Computed values

ScB3N4 (P-43m) (P-42m order) was studied in r2SCAN (remark: doubtful: a label or description may not fit the structure that was computed), where its ΔE relative to the P-43m configuration equals 0.000 meV per atom.